Calculated properties

CuPt-ordered GaAs0.5P0.5 | HSEsol | E_form: -0.47 eV per atom